{"compound": "GaInSb2", "space_group": "P-4m2, tetragonal", "system": "neutral Sb monovacancy (next to 4 In), 24-atom supercell", "method": "DFT-PBE", "average outward relaxation of the first-neighbor shell around the defect [Å]": -0.217, "maximum host-atom displacement Δr_max [Å]": 1.185}
{"compound": "Al8Se5S3", "space_group": "P3m1, trigonal", "system": "neutral Al monovacancy (site 3 of 8), 48-atom supercell", "method": "PBE+D3(BJ)", "average outward relaxation of the first-neighbor shell around the defect [Å]": -0.684, "maximum host-atom displacement Δr_max [Å]": 1.211}
{"compound": "NbTaLi2O6", "space_group": "R3, rhombohedral", "system": "neutral Li-on-Nb antisite defect, 40-atom supercell", "method": "DFT-PBEsol", "average outward relaxation of the first-neighbor shell around the defect [Å]": 0.085, "maximum host-atom displacement Δr_max [Å]": 0.245}
{"compound": "WZr4C5", "space_group": "R-3m, rhombohedral", "system": "neutral Zr monovacancy (site 2 of 2), 30-atom supercell", "method": "DFT-PBEsol", "average outward relaxation of the first-neighbor shell around the defect [Å]": 0.117, "maximum host-atom displacement Δr_max [Å]": 0.121}
{"compound": "InAlN2", "space_group": "R-3m, rhombohedral", "system": "neutral In-on-Al antisite defect, 28-atom supercell", "method": "DFT-PBEsol", "average outward relaxation of the first-neighbor shell around the defect [Å]": 0.123, "maximum host-atom displacement Δr_max [Å]": 0.123}
{"compound": "AlGaIn2P4", "space_group": "P-42m, tetragonal", "system": "neutral In-on-Ga antisite defect, 32-atom supercell", "method": "DFT-PBE", "average outward relaxation of the first-neighbor shell around the defect [Å]": 0.144, "maximum host-atom displacement Δr_max [Å]": 0.144}
{"compound": "CoIrSi2", "space_group": "P21, monoclinic", "system": "neutral Si-on-Co antisite defect, 32-atom supercell", "method": "DFT-PBEsol", "average outward relaxation of the first-neighbor shell around the defect [Å]": 0.036, "maximum host-atom displacement Δr_max [Å]": 0.301}
{"compound": "monoclinic tungstia", "space_group": "P21/c, monoclinic", "system": "neutral W monovacancy (site 1 of 2), 32-atom supercell", "method": "DFT-PBEsol", "average outward relaxation of the first-neighbor shell around the defect [Å]": -0.348, "maximum host-atom displacement Δr_max [Å]": 1.803}
{"compound": "SnGeSi2O8", "space_group": "Imm2", "system": "neutral O vacancy (site 3 of 4), 36-atom cell", "method": "DFT-PBEsol", "average outward relaxation of the first-neighbor shell around the defect [Å]": 0.071, "maximum host-atom displacement Δr_max [Å]": 0.469}
{"compound": "CuPt-ordered GaInAs2", "space_group": "R3m, rhombohedral", "system": "neutral As-on-In antisite defect, 28-atom supercell", "method": "DFT (r2SCAN)", "average outward relaxation of the first-neighbor shell around the defect [Å]": -0.009, "maximum host-atom displacement Δr_max [Å]": 0.120}
{"compound": "GST225", "space_group": "Cm, monoclinic", "system": "neutral Ge monovacancy (site 1 of 2), 36-atom supercell", "method": "DFT-PBE", "average outward relaxation of the first-neighbor shell around the defect [Å]": -0.019, "maximum host-atom displacement Δr_max [Å]": 0.375}
{"compound": "V2Nb2CN3", "space_group": "Imm2, orthorhombic", "system": "neutral N monovacancy (next to 3 Nb and 3 V), 32-atom supercell", "method": "DFT (r2SCAN)", "average outward relaxation of the first-neighbor shell around the defect [Å]": 0.034, "maximum host-atom displacement Δr_max [Å]": 0.100}
{"compound": "TiSi3C4", "space_group": "Pmm2, orthorhombic", "system": "neutral Ti monovacancy, 32-atom supercell", "method": "DFT-PBEsol", "average outward relaxation of the first-neighbor shell around the defect [Å]": -0.166, "maximum host-atom displacement Δr_max [Å]": 0.881}
{"compound": "Sn2RbKO3", "space_group": "R-3m, rhombohedral", "system": "neutral Sn monovacancy, 28-atom supercell", "method": "DFT-PBE", "average outward relaxation of the first-neighbor shell around the defect [Å]": 0.299, "maximum host-atom displacement Δr_max [Å]": 0.566}
{"compound": "magnesium germanium nitride", "space_group": "P3m1, trigonal", "system": "neutral N monovacancy (next to 1 Ge and 3 Mg), 36-atom supercell", "method": "DFT-PBEsol", "average outward relaxation of the first-neighbor shell around the defect [Å]": 0.017, "maximum host-atom displacement Δr_max [Å]": 0.135}
{"compound": "SnSSe", "space_group": "P21/m, monoclinic", "system": "neutral S-on-Sn antisite defect, 24-atom supercell", "method": "PBE+D3(BJ)", "average outward relaxation of the first-neighbor shell around the defect [Å]": -0.100, "maximum host-atom displacement Δr_max [Å]": 0.181}
{"compound": "ZnCd4MgS6", "space_group": "P3m1, trigonal", "system": "neutral S monovacancy (site 2 of 6), 36-atom supercell", "method": "DFT (r2SCAN)", "average outward relaxation of the first-neighbor shell around the defect [Å]": -0.452, "maximum host-atom displacement Δr_max [Å]": 0.639}
{"compound": "AuAg9In2", "space_group": "P4/mmm", "system": "neutral Ag vacancy (site 1 of 4), 24-atom cell", "method": "DFT-PBEsol", "average outward relaxation of the first-neighbor shell around the defect [Å]": -0.034, "maximum host-atom displacement Δr_max [Å]": 0.103}
{"compound": "GeTiO4", "space_group": "Cmmm, orthorhombic", "system": "neutral O monovacancy (next to 1 Ge and 2 Ti), 24-atom supercell", "method": "DFT-PBEsol", "average outward relaxation of the first-neighbor shell around the defect [Å]": -0.151, "maximum host-atom displacement Δr_max [Å]": 0.692}
{"compound": "AlIn3P4", "space_group": "P-43m", "system": "neutral P vacancy, 32-atom cell", "method": "DFT (r2SCAN)", "average outward relaxation of the first-neighbor shell around the defect [Å]": -0.146, "maximum host-atom displacement Δr_max [Å]": 0.454}
{"compound": "InZn2CuSe4", "space_group": "I-42m, tetragonal", "system": "neutral Zn monovacancy, 32-atom supercell", "method": "DFT (r2SCAN)", "average outward relaxation of the first-neighbor shell around the defect [Å]": -0.106, "maximum host-atom displacement Δr_max [Å]": 0.118}
{"compound": "Cs2HgGeCl6", "space_group": "Amm2", "system": "neutral Cl vacancy (next to 1 Ge and 1 Hg), 30-atom cell", "method": "DFT-PBEsol", "average outward relaxation of the first-neighbor shell around the defect [Å]": -0.052, "maximum host-atom displacement Δr_max [Å]": 0.310}
{"compound": "In2CuLiTe4", "space_group": "I-4, tetragonal", "system": "neutral In-on-Li antisite defect, (001)-oriented, in-plane biaxial strain of +2%, supercell size 32 atoms", "method": "DFT-PBEsol", "average outward relaxation of the first-neighbor shell around the defect [Å]": 0.171, "maximum host-atom displacement Δr_max [Å]": 0.172}
{"compound": "BiCo", "space_group": "P63/mmc, hexagonal", "system": "neutral Co monovacancy, 32-atom supercell", "method": "DFT (r2SCAN)", "average outward relaxation of the first-neighbor shell around the defect [Å]": -0.001, "maximum host-atom displacement Δr_max [Å]": 0.023}
{"compound": "Hg2ZnTe3", "space_group": "C2", "system": "neutral Zn-on-Te antisite (2-fold site), 24-atom cell", "method": "DFT (r2SCAN)", "average outward relaxation of the first-neighbor shell around the defect [Å]": -0.025, "maximum host-atom displacement Δr_max [Å]": 0.408}
{"compound": "Ti3Al", "space_group": "P63/mmc", "system": "neutral Al vacancy, 24-atom cell", "method": "DFT-PBEsol", "average outward relaxation of the first-neighbor shell around the defect [Å]": 0.017, "maximum host-atom displacement Δr_max [Å]": 0.023}
{"compound": "BST 50/50", "space_group": "Pm, monoclinic", "system": "neutral Ti monovacancy, 30-atom supercell", "method": "DFT-PBEsol", "average outward relaxation of the first-neighbor shell around the defect [Å]": 0.122, "maximum host-atom displacement Δr_max [Å]": 0.212}
{"compound": "SnTiS4", "space_group": "P-3m1, trigonal", "system": "neutral S-on-Sn antisite defect, 24-atom supercell", "method": "PBE+D3(BJ)", "average outward relaxation of the first-neighbor shell around the defect [Å]": -0.099, "maximum host-atom displacement Δr_max [Å]": 0.102}
{"compound": "W2MoN3", "space_group": "P3m1", "system": "neutral Mo vacancy (site 2 of 2), 48-atom cell", "method": "DFT-PBE", "average outward relaxation of the first-neighbor shell around the defect [Å]": 0.037, "maximum host-atom displacement Δr_max [Å]": 0.185}
{"compound": "Heusler AlFe2Mn", "system": "neutral Mn-on-Al antisite defect, 32-atom supercell", "method": "DFT-PBE", "average outward relaxation of the first-neighbor shell around the defect [Å]": -0.046, "maximum host-atom displacement Δr_max [Å]": 0.046}
{"compound": "WMoSe3Te", "space_group": "P3m1", "system": "neutral Te-on-Se antisite (site 3 of 3), 24-atom cell", "method": "PBE+D3(BJ)", "average outward relaxation of the first-neighbor shell around the defect [Å]": 0.047, "maximum host-atom displacement Δr_max [Å]": 0.049}
{"compound": "Al2GaIn2Sb5", "space_group": "Cm, monoclinic", "system": "neutral Sb monovacancy (next to 1 Al and 3 Ga), 30-atom supercell", "method": "DFT-PBE", "average outward relaxation of the first-neighbor shell around the defect [Å]": -0.173, "maximum host-atom displacement Δr_max [Å]": 0.819}